Simulation summary

Within PBEsol, LaPd2Al in R-3m is found to have an average DOS within approximately ±0.2 eV of the Fermi level of 0.544 states/eV per atom, an avg. Fermi velocity v_F of 5.263 10⁵ m/s, a G_VRH of 32.51 GPa, a Young's modulus (Voigt–Reuss–Hill average) of 87.35 GPa, an elastic stiffness constant C11 of 157.4 GPa and an elastic stiffness constant C12 of 73.82 GPa.